## Ti5Rh3 [P63/mcm], Zr substituting for Ti (8-fold site), 1 in 20
r²SCAN results
density of states within about 0.4 eV of the Fermi level: 1.068 states/eV per atom

## tetragonal AuNb₂Ti₅ [I4/mmm]
BEEF-vdW results
density of states within about 0.4 eV of the Fermi level: 1.587 states/eV per atom

## tetragonal AlNb₂Pt₉ [P4/mmm], platinum-site gold (site 3 of 4), 1-in-18 replacement
r²SCAN+D3(BJ) results
density of states within about 0.4 eV of the Fermi level: 0.733 states/eV per atom

## hexagonal CZn [P6₃/mmc]
HSE results
density of states within about 0.4 eV of the Fermi level: 0.120 states/eV per atom